Calculated properties

r2SCAN+rVV10 with HSE06 band edges run on cubic Ca3PN(100)/rhombohedral BaGeF6(11-20) interface finished: valence band offset ΔEv (positive if lower in the substrate) = 7.80 eV, conduction band offset ΔEc (positive if lower in the substrate) = 0.864 eV
r2SCAN+rVV10 with HSE06 band edges run on orthorhombic MgGeN2(010)/rhombohedral Al6Ge5(10-11) interface finished: valence band offset ΔEv (positive if lower in the substrate) = -2.49 eV, conduction band offset ΔEc (positive if lower in the substrate) = 0.872 eV
r2SCAN+rVV10 with HSE06 band edges run on Fd-3m ZnGa2O4(111) on P63/mmc MoTe2(0001) finished: valence band offset ΔEv (positive if lower in the substrate) = -0.854 eV, conduction band offset ΔEc (positive if lower in the substrate) = 2.36 eV
r2SCAN+rVV10 with HSE06 band edges run on tetragonal MnF2(100)/tetragonal SnO2(100) interface, fit 2 finished: valence band offset ΔEv (positive if lower in the substrate) = 1.10 eV, conduction band offset ΔEc (positive if lower in the substrate) = 3.06 eV
r2SCAN+rVV10 with HSE06 band edges run on monoclinic MnPS3(001)/hexagonal PbI2(0001) [4H polytype] interface finished: valence band offset ΔEv (positive if lower in the substrate) = -0.234 eV, conduction band offset ΔEc (positive if lower in the substrate) = 0.554 eV
r2SCAN+rVV10 with HSE06 band edges run on trigonal CaMg2N2(0001)/cubic Si(111) interface finished: valence band offset ΔEv (positive if lower in the substrate) = -0.0403 eV, conduction band offset ΔEc (positive if lower in the substrate) = 2.15 eV
r2SCAN+rVV10 with HSE06 band edges run on R-3m RbDyO2(0001) on R-3c InF3(01-12) (remark: 4f levels left out) finished: valence band offset ΔEv (positive if lower in the substrate) = 5.80 eV, conduction band offset ΔEc (positive if lower in the substrate) = 4.40 eV
r2SCAN+rVV10 with HSE06 band edges run on cubic InAs(110)/cubic BN(110) interface finished: valence band offset ΔEv (positive if lower in the substrate) = 1.93 eV, conduction band offset ΔEc (positive if lower in the substrate) = -3.57 eV